Calculated properties

Task: estimate the DFT (LDA) result for In3AlO6 [#146] (ε_biax = +2% in the (10-10) plane, all other strains zero).
Answer: mean in-plane normal stress in the tension-positive convention 7.689 GPa

Task: estimate the DFT-PBEsol result for Ba2BiTaO6 [R-3] (+1.6% biaxial strain in the (0001) plane, other dimensions held).
Answer: mean in-plane normal stress in the tension-positive convention 4.800 GPa